DFT results

DFT (r2SCAN) run on YHfN2 (space group R-3m) finished: density = 9.52 g/cm³, energy above competing phases = -17 meV/atom, cohesive energy = 6.99 eV/atom, states at Fermi level = 0.21 per eV per atom
r2SCAN+rVV10 run on Mg14SiTe16 (space group Cmm2) finished: formation energy = -0.90 eV/atom
hybrid DFT (HSE06) run on Cu3AuAl4O8 (space group R-3m) finished: calculated band gap = 3.14 eV
DFT (r2SCAN) run on RbHf3TiN5 (space group P3m1) finished: formation energy = -1.59 eV/atom